1. orthorhombic Al$_4$Zn$_2$Au$_3$Pd$_3$ (No. 71), (132) surface plane: DFT-r2SCAN vacuum work function 4.8 eV
2. trigonal HfCrMnO$_7$ (No. 147): DFT-r2SCAN average volume per atom 13 Å^3/atom
3. monoclinic Bi$_3$AuPd (No. 11): DFT-r2SCAN D$_{calc}$ 11.96 g/cc, energy above the convex hull of competing phases 64 meV per atom, E$_{coh}$ 2.95 eV per atom, DOS at the Fermi level 0.43 per eV per atom
4. LiAlS2 (R-3m), (10-14) surface: r2SCAN+rVV10 E$_{vac}$ − E$_{VBM}$ 6.0 eV